formula & case & functional & remark & energy of the reaction-path starting point relative to the neutral dangling bond and NH3 at infinite separation [eV] \\
\hline
Si-centred dangling bond with O₂Si back-bonds near the interface of SiO2 grown on Si(110) & 1.4 Å into the amorphous SiO2 from interface 1, total charge 0, reaction: Si• + NH3 → Si-NH2 + H & HISS & one path at one site in one model; the released atom ends up bonded, not free; an end point may not be fully relaxed; not checked against measurements & 0.39 \\